Computed values

Q: What does r2SCAN+rVV10 on rev-vdW-DF2 geometries give for an ordered monolayer of the aminosilane C6H17NSi (O-H* + R-SiMe2(NMe2) → O-SiMe2R* + HNMe2, R = ethyl) on hydroxylated α-Al2O3(0001), with 15.3 bridging OH per nm² (3.41 molecules per nm², 2 per cell) (remark: not checked against measurements)?
A: The reaction energy per molecule relative to the uncoated surface and gas-phase molecules (negative = favorable) is 0.11 eV.

Task: estimate the optB88-vdW on rev-vdW-DF2 geometries result for an ordered monolayer of the thiol C10H5F17S (R-SH → RS* + ½ H2, R = 1H,1H,2H,2H-perfluorodecyl) on clean Cu(100) (areal density 2.63 nm⁻², 1-molecule supercell) (remark: not checked against measurements; without the metal adatoms that real thiolates bind).
Answer: reaction energy per molecule relative to the uncoated surface and gas-phase molecules (negative = favorable) -2.55 eV

Task: estimate the rev-vdW-DF2 result for an ordered monolayer of the alkyne C20H38 (Si-H* + R-C≡CH → Si-CH=CHR*, R = octadecyl) on H-passivated Si(111) surface with one H per top-layer Si (areal density 5.21 nm⁻², 2-molecule supercell) (remark: not checked against measurements).
Answer: reaction energy per molecule relative to the uncoated surface and gas-phase molecules (negative = favorable) -2.74 eV and monolayer formation energy per unit area from the uncoated surface and the gas (negative if favourable) -14.3 eV/nm²

Task: estimate the r2SCAN+rVV10 on rev-vdW-DF2 geometries result for an ordered monolayer of the carboxylic acid C5H10O2 (R-COOH → RCOO* + ½ H2, R = butyl) on bare TiN(100) (3.74 molecules per nm², 1 per cell) (remark: not checked against measurements).
Answer: reaction energy per molecule relative to the uncoated surface and gas-phase molecules (negative = favorable) -2.80 eV and WF of the uncoated surface 2.79 eV

Q: What does rev-vdW-DF2 give for an ordered monolayer of the phosphonic acid C7H9O3P (R-PO(OH)2 → RPO3H* + H*, R = benzyl, H* on a surface anion) on clean Cu$_{2}$O(111) surface (areal density 3.23 nm⁻², 1-molecule supercell) (remark: not checked against measurements; a non-stoichiometric surface may be more stable; includes a rearrangement of the surface)?
A: The reaction energy per molecule relative to the uncoated surface and gas-phase molecules (negative = favorable) is -2.57 eV and the monolayer formation energy per unit area from the uncoated surface and the gas (negative if favourable) is -8.3 eV/nm².

Task: estimate the optB88-vdW on rev-vdW-DF2 geometries result for an ordered monolayer of the sulfonic acid C8H18O3S (R-SO3H → RSO3* + H*, R = octyl, H* on a surface anion) on bare ($\bar{1}$11) surface of the monoclinic polymorph of HfO$_{2}$ (areal density 4.58 nm⁻², 2-molecule supercell) (remark: not checked against measurements).
Answer: reaction energy per molecule relative to the uncoated surface and gas-phase molecules (negative = favorable) -3.26 eV

Task: estimate the BEEF-vdW on rev-vdW-DF2 geometries result for an ordered monolayer of the phosphonic acid C11H25O3P (R-PO(OH)2 → RPO3H* + H*, R = undecyl, H* on a surface anion) on pristine anatase TiO$_{2}$(101) (areal density 3.45 nm⁻², 2-molecule supercell) (remark: not checked against measurements).
Answer: reaction energy per molecule relative to the uncoated surface and gas-phase molecules (negative = favorable) -2.33 eV

Task: estimate the optB88-vdW on rev-vdW-DF2 geometries result for an ordered monolayer of the aminosilane C16H37NSi (O-H* + R-SiMe2(NMe2) → O-SiMe2R* + HNMe2, R = dodecyl) on hydroxylated α-quartz SiO$_{2}$(0001) (9.7 geminal silanols/nm²) (areal density 3.25 nm⁻², 2-molecule supercell) (remark: not checked against measurements).
Answer: reaction energy per molecule relative to the uncoated surface and gas-phase molecules (negative = favorable) -1.52 eV

Task: estimate the optB88-vdW on rev-vdW-DF2 geometries result for an ordered monolayer of the thiol C8H18S (R-SH → RS* + H*, R = octyl, H* on a surface anion) on bare rutile SnO2(110) (areal density 3.11 nm⁻², 2-molecule supercell) (remark: not checked against measurements; sensitive to the slab's thickness).
Answer: reaction energy per molecule relative to the uncoated surface and gas-phase molecules (negative = favorable) -2.71 eV

Task: estimate the optB88-vdW on rev-vdW-DF2 geometries result for an ordered monolayer of the carboxylic acid C12H24O3 (R-COOH → RCOO* + H*, R = 11-hydroxyundecyl, H* on a surface anion) on bare (001) surface of the monoclinic polymorph of WO$_{3}$ (areal density 1.84 nm⁻², 1-molecule supercell) (remark: not checked against measurements; protons moved, so the layer isn't quite the equation's product).
Answer: reaction energy per molecule relative to the uncoated surface and gas-phase molecules (negative = favorable) -2.55 eV

Q: What does rev-vdW-DF2 give for an ordered monolayer of the thiol C18H38S (R-SH → RS* + ½ H2, R = octadecyl) on clean Ag(111) (areal density 3.97 nm⁻², 2-molecule supercell) (remark: not checked against measurements; without the metal adatoms that real thiolates bind)?
A: The reaction energy per molecule relative to the uncoated surface and gas-phase molecules (negative = favorable) is -2.15 eV and the monolayer formation energy per unit area from the uncoated surface and the gas (negative if favourable) is -8.5 eV/nm².

Task: estimate the optB88-vdW on rev-vdW-DF2 geometries result for an ordered monolayer of the phosphonic acid C12H27O3P (R-PO(OH)2 → RPO3* + H2, R = dodecyl) on bare Mo(110) (4.09 molecules per nm², 2 per cell) (remark: not checked against measurements).
Answer: reaction energy per molecule relative to the uncoated surface and gas-phase molecules (negative = favorable) -4.67 eV

Task: estimate the optB88-vdW on rev-vdW-DF2 geometries result for an ordered monolayer of the thiol C4H10S (R-SH → RS* + ½ H2, R = butyl) on clean Ni(111) (areal density 3.85 nm⁻², 1-molecule supercell) (remark: not checked against measurements).
Answer: reaction energy per molecule relative to the uncoated surface and gas-phase molecules (negative = favorable) -1.97 eV

Task: estimate the rev-vdW-DF2 result for an ordered monolayer of the phosphonic acid C11H23O3P (R-PO(OH)2 → RPO3H* + ½ H2, R = undec-10-enyl) on clean Co(0001) (areal density 4.76 nm⁻², 1-molecule supercell) (remark: not checked against measurements).
Answer: reaction energy per molecule relative to the uncoated surface and gas-phase molecules (negative = favorable) -2.52 eV, monolayer formation energy per unit area from the uncoated surface and the gas (negative if favourable) -12.0 eV/nm² and WF of the uncoated surface 5.23 eV

Task: estimate the rev-vdW-DF2 result for an ordered monolayer of the phosphonic acid C12H27O3P (R-PO(OH)2 → RPO3H* + ½ H2, R = dodecyl) on clean Rh(111) (areal density 4.02 nm⁻², 1-molecule supercell) (remark: not checked against measurements).
Answer: reaction energy per molecule relative to the uncoated surface and gas-phase molecules (negative = favorable) -2.40 eV, monolayer formation energy per unit area from the uncoated surface and the gas (negative if favourable) -9.6 eV/nm² and WF of the uncoated surface 5.46 eV

Task: estimate the rev-vdW-DF2 result for an ordered monolayer of the phosphonic acid C11H25O3P (R-PO(OH)2 → RPO3H* + ½ H2, R = undecyl) on clean Ru(0001) (areal density 4.54 nm⁻², 2-molecule supercell) (remark: not checked against measurements).
Answer: reaction energy per molecule relative to the uncoated surface and gas-phase molecules (negative = favorable) -2.94 eV, monolayer formation energy per unit area from the uncoated surface and the gas (negative if favourable) -13.3 eV/nm² and WF of the uncoated surface 5.34 eV

Task: estimate the rev-vdW-DF2 result for an ordered monolayer of the thiol C6H6S (R-SH → RS* + H*, R = phenyl, H* on a surface anion) on bare ($\bar{1}$11) surface of the monoclinic polymorph of ZrO$_{2}$ (areal density 4.51 nm⁻², 2-molecule supercell) (remark: not checked against measurements; protons moved, so the layer isn't quite the equation's product).
Answer: reaction energy per molecule relative to the uncoated surface and gas-phase molecules (negative = favorable) -1.29 eV and monolayer formation energy per unit area from the uncoated surface and the gas (negative if favourable) -5.8 eV/nm²

Q: What does r2SCAN+rVV10 on rev-vdW-DF2 geometries give for an ordered monolayer of the phosphonic acid C11H25O4P (R-PO(OH)2 → RPO3H* + ½ H2, R = 11-hydroxyundecyl) on clean W(110) (areal density 4.72 nm⁻², 1-molecule supercell) (remark: not checked against measurements)?
A: The reaction energy per molecule relative to the uncoated surface and gas-phase molecules (negative = favorable) is -4.02 eV and the WF of the uncoated surface is 5.02 eV.

Task: estimate the rev-vdW-DF2 result for an ordered monolayer of the silanetriol C4H12O3Si (O-H* + R-Si(OH)3 → O-Si(OH)2R* + H2O, R = butyl) on β-Si$_{3}$N$_{4}$(0001) with OH at 6.0 × 10¹⁴ cm⁻² and NH at 6.0 × 10¹⁴ cm⁻² (areal density 4 nm⁻², 2-molecule supercell) (remark: not checked against measurements; the silanes aren't cross-linked).
Answer: reaction energy per molecule relative to the uncoated surface and gas-phase molecules (negative = favorable) -0.75 eV and monolayer formation energy per unit area from the uncoated surface and the gas (negative if favourable) -3.0 eV/nm²

Q: What does optB88-vdW on rev-vdW-DF2 geometries give for an ordered monolayer of the thiol C7H8S (R-SH → RS* + ½ H2, R = benzyl) on clean Au(111) (areal density 3.92 nm⁻², 2-molecule supercell) (remark: not checked against measurements; without the metal adatoms that real thiolates bind; without the herringbone reconstruction)?
A: The reaction energy per molecule relative to the uncoated surface and gas-phase molecules (negative = favorable) is -1.04 eV.